When the (11-20) face of In₂NP in P3m1, No. 156 (d_slab = 5.8 Å) is calculated with WC, the ionization potential is 5.16 eV.
We ran PBEsol on the (010) face of orthorhombic lead fluoride (d_slab = 7.7 Å) and found that its ionization potential is 6.61 eV.
When a free-standing 2D crystal of Sc₂Te₃ (scandium(III) telluride) in R-3m, No. 166 (2-layer-thick film) is calculated with LDA, the ionization potential is 5.39 eV.
When the (100) face of NbVO₄ in I-4m2, No. 119 (d_slab = 7.8 Å) is calculated with r2SCAN, the ionization potential is 4.91 eV.
We ran LDA on the (10-10) surface of wurtzite SiGe in P63mc (6.8 Å film, hydrogen-capped) and found that its ionization potential is 4.62 eV.
When a free-standing 2D crystal of Pt₂Se₃S is calculated with PBE, the ionization potential is 5.86 eV.
When the (11-20) face of BiNbLi₂O₆ in R-3, No. 148 (d_slab = 5.2 Å) is calculated with HSE06@PBE, the ionization potential is 7.98 eV.
We ran HSE06@PBE on the (11-20) face of KRbGeF₆ in P3m1, No. 156 (d_slab = 5.9 Å) and found that its ionization potential is 9.37 eV.
We ran LDA on a neutral Te vacancy (V(Te)) in a sheet of GaTe (gallium telluride) (in-plane strain εxx = εyy = +2.4%, 36 atoms per cell) (remark: doubtful) and found that its ionization potential is 5.03 eV.
When a free-standing 2D crystal of Bi₂MnTe₄ in R-3m, No. 166 (2-layer-thick film) is calculated with PBE+D3(BJ), the ionization potential is 4.56 eV.
We ran HSE06@PBE on the (0001) face of hexagonal germanium dioxide (d_slab = 9.6 Å) and found that its ionization potential is 9.62 eV.
We ran PBEsol on the (11-20) face of TaSiC₂ in P3m1, No. 156 (d_slab = 8.0 Å) and found that its ionization potential is 4.25 eV.
When a free-standing 2D crystal of brucite (MgH₂O₂) (2-layer-thick film) is calculated with PBE0@PBE, the ionization potential is 6.22 eV.
We ran PBE0@PBE on the (11-20) face of ZrSiC₂ in P6₃mc, No. 186 (d_slab = 8.2 Å) and found that its ionization potential is 4.38 eV.
We ran HSE06@PBE on the (001) face of rocksalt silver chloride in Fm-3m, No. 225 (d_slab = 16.3 Å) and found that its ionization potential is 6.64 eV. Measurements on AgCl (Fm-3m) find an ionisation energy of 7.55 eV (UPS).
We ran LAK on the (010) surface of K2AgTaS4 in Fddd (6.8 Å film) and found that its ionization potential is 5.24 eV.
We ran PBEsol on the (100) face of monoclinic AlGaO₃ (d_slab = 17.5 Å) and found that its ionization potential is 6.85 eV.
When a free-standing 2D crystal of AlCl₃ (aluminum chloride) (biaxial strain ε∥ = +1%) is calculated with HSE06@PBE, the ionization potential is 8.94 eV.
When a free-standing 2D crystal of SnPbI₆ in R3, No. 146 (2-layer-thick film) is calculated with r2SCAN+rVV10, the ionization potential is 6.40 eV.
We ran PBE on a free-standing 2D crystal of W₂S₃Se in Cm, No. 8 (3-layer-thick film) (remark: doubtful) and found that its ionization potential is 5.52 eV.
When the (11-20) surface of ScZn2Te3H in P-6m2 (7.8 Å film) is calculated with AM05, the ionization potential is 5.10 eV.
When the (110) face of double perovskite MoCaBa₂O₆ (d_slab = 5.9 Å) is calculated with PBEsol, the ionization potential is 4.78 eV.
When the (110) face of K₂Cs₃Cl₅ in P4/mmm, No. 123 (d_slab = 11.5 Å) is calculated with BLYP, the ionization potential is 4.84 eV.
We ran PBEsol on a thin (001)-oriented layer of SrH₂ (strontium hydride) (about 14 Å thick, with bromine in place of the outermost hydrogen) and found that its ionization potential is 5.87 eV.